First-principles data

An O atom (in C6H14O3V; bonded to C and V; accepting an H bond from O; one of 2 alike) of the adsorbed product of the step O-H* + VO(OiPr)3 → O-VO(OiPr)2* + iPrOH on hydroxylated α-Al2O3 (0001) facet with bridge-bonded OH at a surface concentration of 15.3/nm² (coverage 0.73 per nm²) was studied in PBEsol ΔSCF on r²SCAN+rVV10 geometries (remark: its lab check passed, but had no case like this; the product may have lower forms), where its binding energy Eb of the oxygen 1s level with respect to the vacuum level of the surface without adsorbates (calibrated to one measured line) equals 536.08 eV and its EB(O 1s) − EB(substrate O 1s) equals 1.74 eV.

hexagonal ZnO (P63mc) with As substituting for 2.78% of the Zn atoms (1.2×10²¹ cm⁻³) (periodic array of neutral dopants, at the undoped r2SCAN lattice, site symmetry m, no spin-orbit coupling) was studied in LAK on r²SCAN geometries (remark: not checked against measurements; another form is close in energy, and other methods may prefer it), where its calculated center of gravity of the in-gap impurity band relative to the valence-band maximum equals 0.38 eV, its calculated E_bottom(in-gap impurity band) − EV equals 0.17 eV, its calculated maximum energy of the in-gap impurity band (IB), referenced to Ev equals 0.47 eV, its fractional occupation of the impurity band in the band gap equals 100 %, its percentage arsenic character of the dopant-induced band in the gap equals 12 % and its contribution of the atoms neighboring As to the in-gap impurity band equals 63 %.

The reaction HF(g) → HF(surface, split or whole) on aminated monoclinic HfO2(001), with 3.8 bridging NH2 and 3.8 bridging OH per nm², after adsorbing 3.8 HF per nm² (1.05 nm² cell) was studied in HSE06//r²SCAN+rVV10 (remark: not checked against measurements; a rebuilt layer, which a real surface needn't reach; the starting surface has a lower form), where its mean ΔE_rxn from zero up to this coverage equals -2.01 eV and its coverage-averaged reaction energy, 1.9 nm⁻² → this coverage equals -1.95 eV.

Within RPBE+D4, S at the coincidence interface of Ru(0001) with two sheets of graphene (one solute atom per 0.82 nm², matched at 13:16 surface cells, rotated by 13.9°, graphene strained by -1% and -1%) (remark: the same calculation in r2SCAN missed its lab check; an idealized interface, with no sites tried inside the graphene; its dispersion energy is unsure; its electronic state is unsure) is found to have a Rice-Wang strengthening energy per solute atom (positive = strengthening, negative = embrittling), solute remaining on the Ru surface of -1.85 eV.

solid Pb(C6H12NS2)2 (C6H12NS2 has SMILES CCN(C(=S)[S-])C(C)C) (molecular crystal, space group C2/c, 2 formula units per primitive cell) was studied in rev-vdW-DF2, where its wavenumber of the lowest-lying optical phonon at the Brillouin zone center equals 22 cm^-1.

Within PBEsol on HSE06 geometries, a chromium-for-silicon substitution (Cr_{Si}) in sinoite (Si2N2O) (charge -2, spin 2, about C1 symmetry, nucleus: Si with 1 O at 1.65 Å and 3 N at 1.65 to 1.76 Å, 3.03 Å from the atom with the most spin) (remark: the isotropic part lacks core polarization) is found to have a ²⁹Si a_iso of -6.81 MHz and a ²⁹Si anisotropic HFCC A_aniso (A∥ = A_iso + 2A_aniso) of -0.43 MHz.

Within HSE06 hybrid DFT, a germanium-for-cadmium substitution (Ge_{Cd}) in zinc blende CdTe (in its lowest form at each charge) (remark: not checked against measurements) is found to have a (+/2+) level relative to the valence band maximum of 0.52 eV, a pressure derivative of the (+2/+1) level position above the valence-band maximum of -13 meV/GPa and a ∂(E_CBM − ε(+2/+1))/∂P of 99 meV/GPa.

Within r²SCAN+rVV10 + harmonic transition-state theory on rescaled rev-vdW-DF2 geometries and vibrations, migration of atomic nitrogen into the Ir(211) stepped surface (the most weakly bound atom of an adsorbed layer of 5.5 N atoms/nm² (4 per cell), with the others left on the surface, from its most stable site up to 2.15 Å deep to that 2.15 to 4.3 Å deep) (remark: not checked against measurements) is found to have a log₁₀ rate constant (s⁻¹) at 200 °C of -15.0, a log₁₀ rate constant (s⁻¹) at 300 °C of -10.1 and a log₁₀ rate constant (s⁻¹) at 400 °C of -6.7.